Simulation summary

Q: What does r²SCAN give for La₂AlSn (space group P2₁/m, #11)?
A: The net magnetic moment μ is 0.3 μB per atom.